With HSE06, we obtain for Ge migration by the interstitial mechanism in GaAs (space group F-43m) (zinc-blende, charge +2) a ΔEm for 3D migration of 1.46 eV.

Calculations on migration of the Zn vacancy in Zn3Zr3N (space group Fd-3m) (path: the easiest) with r2SCAN on a learned potential's paths yield a migration energy barrier of 0.78 eV.

Calculations on N hopping between interstitial positions in cadmium telluride (zinc-blende, q=+1, unpaired electrons: 2) with RPA+ on HSE06's orbitals (remark: this method missed its lab check) yield a ΔEm for three-dimensional migration of 0.98 eV.

Calculations on H hopping between interstitial positions in silicon (diamond-cubic, q=+1) with HSE06 yield a ΔEm for three-dimensional migration of 0.51 eV.

Calculations on Pd migration by the interstitial mechanism in InGaAs2 (ordered zinc-blende, charge 0) with RPA+ on r2SCAN's orbitals yield a diffusion barrier in the (0 0 1) plane of 0.21 eV.

Calculations on Cl hopping between interstitial positions in disilicon dinitride oxide (space group Cmc21) (orthorhombic, q=+1) with r2SCAN yield an E_mig along [0 0 1] of 0.76 eV.

With HSE06, we obtain for Pt hopping between interstitial positions in yttrium oxyfluoride (space group R-3m) (rhombohedral, q=0) a migration energy in the (0 0 1) plane of 1.53 eV.

With HSE06, we obtain for Sn hopping between interstitial positions in calcium fluoride (space group Fm-3m) (fluorite-type, q=0) (remark: r2SCAN's barrier changed by -0.34 eV from the smaller supercell to the larger, so it may not be converged in the cell's size) a ΔEm for 3D migration of 1.03 eV.

With r2SCAN, we obtain for Li hopping between interstitial positions in hafnia (space group Pca21) (polar orthorhombic, q=+1) an E_mig along [0 0 1] of 1.15 eV, an upper bound to the energy barrier for 2D migration in the (0 1 0) plane of 1.76 eV and an activation barrier for 3D migration (upper bound) of 3.03 eV.

With r2SCAN, we obtain for vacancy-mediated N diffusion on the O sublattice in indium(III) oxide (bixbyite, q=+1) (remark: this method missed its lab check) a ΔEm for three-dimensional migration of 1.66 eV.

Calculations on Co migration by the interstitial mechanism in HfZrO4 (ordered ferroelectric, charge 0, unpaired electrons: 1) with RPA+ on r2SCAN's orbitals (remark: this method missed its lab check) yield a migration energy Em parallel to [1 0 0] of 1.65 eV.

Calculations on Mg hopping between interstitial positions in silica (α-quartz, q=+2) with HSE06 (remark: this method missed its lab check) yield a migration energy Em parallel to [0 0 1] of 0.10 eV.

With HSE06, we obtain for Sb hopping between interstitial positions in silicon carbide (3C, q=+3) (remark: r2SCAN's barrier changed by -0.59 eV from the smaller supercell to the larger, so it may not be converged in the cell's size; In r2SCAN a form with the displaced host atom further from the guest, or the host further rearranged, lies up to 0.5 eV below the lowest compact form; this method missed its lab check) a ΔEm for three-dimensional migration of 3.59 eV.

With CCSD(T) embedded in RPA+, we obtain for migration of the Ga vacancy in gallium nitride (wurtzite, q=-3) (remark: not checked against measurements) a hopping barrier ΔEm for the shortest site-to-site jump (3.18 Å) of 2.31 eV.

Calculations on vacancy-mediated Ni diffusion on the Ti sublattice in titanium (space group P63/mmc) (hcp) with r2SCAN yield a migration energy in the (0 0 1) plane of 0.83 eV, an energy of the highest saddle point for an impurity jump of 0.83 eV, an activation barrier for 3D migration (upper bound) of 0.94 eV, an activation energy of the diffusion coefficient of 3.09 eV, an E_form(vacancy) of 2.34 eV and a solute-vacancy binding energy (positive = attractive) of 0.09 eV. In the lab, Ti (β, Im-3m) shows an activation energy of diffusion of 29.6 kcal/mol, or 1.28 eV (for Ni).

With HSE06, we obtain for Ag hopping between interstitial positions in titanium dioxide (rutile, q=+1) (remark: this method missed its lab check) a migration energy Em parallel to [0 0 1] of 0.58 eV.

Calculations on Cu migration by the interstitial mechanism in Cu3Sn (space group P63/mmc) (path: the easiest) with r2SCAN on a learned potential's paths yield a migration energy barrier of 0.05 eV.

With r2SCAN, we obtain for vacancy-mediated Y diffusion on the Sn sublattice in tin dioxide (space group P42/mnm) (rutile, q=-5) (remark: r2SCAN's barrier changed by -0.40 eV from the smaller supercell to the larger, so it may not be converged in the cell's size; The guest and the vacancy have formal charges of one sign, so they may repel, and be kept together only by the definition) a ΔEm for 3D migration of 2.52 eV and an energy of the highest saddle point for an impurity jump of 1.94 eV.

With RPA+ on HSE06's orbitals, we obtain for B hopping between interstitial positions in scandia (bixbyite, q=+3) (remark: this method missed its lab check) a ΔEm for three-dimensional migration of 2.28 eV.

Calculations on migration of the Sr vacancy in layered perovskite strontium pyroniobate (space group Cmc21) (ion charge: 2, path: the easiest) with HSE06 on a learned potential's paths yield a migration energy barrier of 2.83 eV.

Calculations on vacancy-mediated Zn diffusion on the Be sublattice in beryllium oxide (space group P63mc) (wurtzite, q=-2) with HSE06 yield a migration energy in the (0 0 1) plane of 1.71 eV and an energy of the highest saddle point for an impurity jump of 0.75 eV.

Calculations on Ni hopping between interstitial positions in aluminum oxide (corundum, q=0) with RPA+ on HSE06's orbitals (remark: this method missed its lab check) yield a ΔEm for three-dimensional migration of 1.63 eV.

Calculations on Li hopping between interstitial positions in lanthana (hexagonal, q=+1) with CCSD(T) embedded in RPA+ (remark: The lowest form's or the saddle's largest moves, in the smaller cell and then in HSE06, add up to over 0.8 Å, so HSE06's value is less sure; this method missed its lab check) yield a diffusion barrier in the (0 0 1) plane of 0.48 eV.

Calculations on H hopping between interstitial positions in zinc sulphide (zinc-blende, q=+1) with HSE06 (remark: this method missed its lab check) yield a ΔEm for three-dimensional migration of 0.63 eV.

With CCSD(T) embedded in RPA+, we obtain for Ni hopping between interstitial positions in gallium phosphide (zinc-blende, q=0) (remark: The region's orbitals weren't clearly set apart from the rest in both structures, so the two regions may not be alike) a ΔEm for three-dimensional migration of 0.66 eV.

Calculations on Ti hopping between interstitial positions in molybdenum disulphide (space group P63/mmc) (bulk 2H, q=+2, unpaired electrons: 2) with r2SCAN (remark: r2SCAN's barrier changed by -0.16 eV from the smaller supercell to the larger, so it may not be converged in the cell's size) yield a migration energy in the (0 0 1) plane of 1.10 eV.

Calculations on Ar hopping between interstitial positions in zinc selenide (space group F-43m) (zinc-blende, q=0) with r2SCAN yield a ΔEm for 3D migration of 0.57 eV.

With r2SCAN, we obtain for Cl hopping between interstitial positions in lithium tantalate (space group R3c) (rhombohedral, q=-1) (remark: In r2SCAN another form that isn't compact lies up to 0.3 eV below the one that the barrier counts from) a ΔEm for 3D migration of 1.05 eV.

Calculations on Be migration by the interstitial mechanism in ZnTe (zinc-blende, charge +2) with RPA+ on HSE06's orbitals (remark: this method missed its lab check) yield a ΔEm for three-dimensional migration of 0.86 eV.

Calculations on vanadium hopping between interstitial positions in aluminum arsenide (zinc-blende, q=0, unpaired electrons: 5) with HSE06 yield a ΔEm for three-dimensional migration of 0.96 eV.

With HSE06, we obtain for Zr migration by the vacancy mechanism in ZrO2 (monoclinic, charge -4) (remark: not checked against measurements) a migration energy for a single jump over the second-shortest distance (3.44 Å) of 2.99 eV.

Calculations on Si hopping between interstitial positions in aluminum nitride (space group P63mc) (wurtzite, q=+4) with HSE06 (remark: r2SCAN's barrier changed by +0.40 eV from the smaller supercell to the larger, so it may not be converged in the cell's size) yield a migration energy in the (0 0 1) plane of 2.85 eV.